SrLu2O4 in I41/amd, S substituting for O, 1 in 16
functional: r2SCAN meta-GGA
substitution energy: 2.7 eV

Ca1 O2 in Immm
functional: GLLB-SC
computed minimum vertical band gap: 5.052 eV

ordered Cd0.5Zn0.5Se0.5Te0.5 in I212121, substitutional Bi impurity at the Se site (site 2 of 2), 1 in every 8 substituted
functional: SCAN0
computed largest Eg near the Fermi energy: 0.733 eV
computed highest occupied to lowest unoccupied eigenvalue gap: 0.000 eV

C8 Nb3 Si5 in P3m1, substitutional N impurity at the C site (site 4 of 8), dopant: N, 12.5%
functional: MS0
D(E) averaged from about 0.4 eV below to about 0.4 eV above EF: 0.395 states/eV per atom

Rh4Co in I4/m
functional: HSE06 hybrid DFT
magnetic moment per atom: 0.8 Bohr magnetons per atom

Cu1 Pt1 (0 0 1) in I41/amd, d_slab = 9.5 Å
functional: WC
remark: doubtful: it includes the strain energy of another functional's geometry
surface formation energy: 2.1 J/m²

Ag4 Au5 In2 (1 0 0) in Pbam, d_slab = 10.5 Å
functional: TASK
D(E) averaged from about 0.2 eV below to about 0.2 eV above EF: 0.288 states/eV per atom

NaCl-type BaPo
functional: SCAN+rVV10
orientationally averaged effective hole mass (harmonic average): 0.333 m_0